Simulation summary

Crystal & Case & Method & Wiberg bond order between titanium and the coordinated carboxyl oxygen & Wiberg index of the titanium–oxo bond & Minimum Ti–water Wiberg bond order & Highest Wiberg bond index (WBI) between Ti and a coordinated water molecule \\
\hline
[TiO(C$_4$H$_6$O$_6$)(H$_2$O)$_4$]²⁺(aq) & distorted octahedral, singlet, ligand bound by 1 carboxyl O, protonated at alcohol O ×2 and carboxyl O ×2; ligand, in any protonation state: L-tartrate & ωB97M-V/SMD//B3LYP-D4 with no outer waters & 0.14 & 2.12 & 0.38 & 0.43 \\